| formula | symmetry | theory | calculated band gap [eV] |
|---|---|---|---|
| Rb2Na2TiSe4 | C222 | HISS | 3.31 |